DFT results

When monoclinic VMoNbS6 in Cm is calculated with MGGAC, the average DOS within approximately ±0.2 eV of the Fermi level is 0.359 states/eV per atom.
When tetragonal PdNi2Ga in P4/mmm (-1.6% biaxial strain in the (110) plane) is calculated with MS-PBEl, the average DOS within approximately ±0.2 eV of the Fermi level is 0.514 states/eV per atom, the average Fermi velocity is 3.355 10⁵ m/s, the DOS spin polarization near E_F is -58.42 %, the maximum local spin moment is 0.484 μ_B, the strain energy is 7.121 meV atom⁻¹ and the avg. in-plane stress (+ = tension) is -5.571 GPa.
We ran LDA (VWN) on tetragonal ScPt2Zn in I4/mmm (-2.25% uniaxial strain along [100], other dimensions held) and found that its average DOS within approximately ±0.2 eV of the Fermi level is 0.292 states/eV per atom and its average Fermi velocity is 7.344 10⁵ m/s.
We ran TPSS on CrB-type scandium monosilicide in Cmcm (-1% uniaxial strain along [010]) and found that its average DOS within approximately ±0.2 eV of the Fermi level is 0.518 states/eV per atom and its average Fermi velocity is 4.337 10⁵ m/s.
When hexagonal ZrRuAl in P-62m is calculated with AM05, the average DOS within approximately ±0.2 eV of the Fermi level is 0.748 states/eV per atom.
When tetragonal Ta4N3 in I4/mmm (+2.4% uniaxial strain along [001]) is calculated with WC, the average DOS within approximately ±0.2 eV of the Fermi level is 0.303 states/eV per atom.
We ran HSEsol on V2TaIr in P42/mmc and found that its average DOS within approximately ±0.2 eV of the Fermi level is 0.376 states/eV per atom.
We ran SOGGA on tetragonal Ti2TaN3 in I4/mmm and found that its average DOS within approximately ±0.2 eV of the Fermi level is 0.410 states/eV per atom.